## BaHfN$_{2}$ [P4/nmm, tetragonal]
GGA-PBEsol results
net spin moment: 0.00 μ_B/atom

## Mo$_{2}$IrB$_{2}$(210) slab [Pnnm, orthorhombic]
GGA-PBEsol results
surface energy σ: 3.29 J/m^2

## NiPdGe(112) slab [P4/nmm, tetragonal], no spin
r²SCAN results
surface energy σ: 1.48 J/m^2

## La3Ni2Si2N3 [I4/mmm]
r²SCAN results
G: 72 GPa
Young's modulus: 186 GPa

## Sm$_{2}$Ir$_{3}$Ga$_{9}$(010) slab [Cmcm, orthorhombic]
r²SCAN results
electron work function: 3.64 eV

## CeO8PbV2 [I-4]
r2SCAN+U results
formation energy from the elements: -2.58 eV per atom

## Pd16B3 [C2/c], (111) surface
RPBE results
surface energy σ: 1.16 J/m^2

## BaCa$_{2}$O$_{3}$ [P$\bar{3}$m1, trigonal], N incorporated on the O sublattice (N$_{\mathrm{O}}$)
r2SCAN, against HSE06's band edges results
E$_{C}$ − E$_{D}$: 2.66 eV
E$_{A}$ − E$_{V}$: 2.27 eV
depth of the deepest CTL from the closest band edge: 1.60 eV